| Crystal | Functional | Shortest bond from adsorbate N to surface Pt [Å] | C-N bond length within the adsorbate [Å] | N-N bond length within the adsorbate [Å] |
|---|---|---|---|---|
| adsorbed CH3N(CH3)NH on Pt(111) | rev-vdW-DF2 | 2.09 | 1.49 | 1.46 |